Compound; Symmetry; Case; Theory; Remark; Result
tetragonal RhPdCu2ZnAl3; P4/nmm; (100) slab; r²SCAN; -; adsorption energy of intact H2 (r²SCAN) -0.17 eV
cubic BaLa3Al4O12; Im-3m; -; r²SCAN; the magnetic order is undecided; "highest magnetic moment on any atom 0.08 Bohr magnetons; saturation magnetization 0.05 T; spin polarization ratio at the Fermi energy (absolute value) 75 %; energy by which FM order is favored over the best competing order 1 meV per magnetic atom"